{"formula": "amorphous InGaZnO4 (cooled at 270 K/ps)", "case": "Ga atom (bonded to 4 O; 2.84 Å from the defect) at interstitial H (charge +1; as a hydroxyl; nearest metals In at 2.4 Å, In at 2.6 Å, Zn at 2.8 Å, Zn at 2.8 Å and Ga at 2.8 Å)", "xc": "r2SCAN", "remark": "such values missed their lab check; a learned potential made the glass", "⁷¹Ga quadrupolar coupling constant C_Q [MHz]": 15.3, "quadrupolar asymmetry parameter η_Q": 0.83}